Computed values

BiAuTe2 [R-3m, No. 166] by LDA (remark: doubtful: it includes the strain energy of another functional's geometry) → formation energy 0.1 eV/atom
NaRbSeO4 [I-4, No. 82] by SevenNet-l3i5 (machine-learned potential) → formation energy -1.4 eV/atom